Calculated properties

freestanding ZrO2 membrane with (111) faces and 5 cation layers, derived from the monoclinic P21/c polymorph, exchange of one O for 2 Cl on both faces, 1 per face per 49 Å² cell by r²SCAN+rVV10 (remark: not checked against measurements) -> change from the bulk in the spacing between cation layers 1 and 2 (counted from the face with the higher vacuum level) 0.1 %, change from the bulk in the spacing between cation layers 2 and 3 (counted from the face with the higher vacuum level) 0.4 %, change from the bulk in the spacing between cation layers 3 and 4 (counted from the face with the higher vacuum level) 0.0 %, change from the bulk in the spacing between cation layers 4 and 5 (counted from the face with the higher vacuum level) 0.0 %
a free-standing (112) film of 8 cation layers cut from tetragonal (P42/nmc) HfO2, indexed on a 3.6 × 3.6 × 5.2 Å cell, with 1 × (O added as a peroxide) on each face per 36 Å² cell by r²SCAN+rVV10 (remark: not checked against measurements) -> change from the bulk in the spacing between cation layers 1 and 2 (counted from the face with the higher vacuum level) -11.7 %, change from the bulk in the spacing between cation layers 2 and 3 (counted from the face with the higher vacuum level) 5.3 %, change from the bulk in the spacing between cation layers 3 and 4 (counted from the face with the higher vacuum level) 0.8 %, change from the bulk in the spacing between cation layers 4 and 5 (counted from the face with the higher vacuum level) 0.4 %, change from the bulk in the spacing between cation layers 5 and 6 (counted from the face with the higher vacuum level) 0.0 %, change from the bulk in the spacing between cation layers 6 and 7 (counted from the face with the higher vacuum level) 7.5 %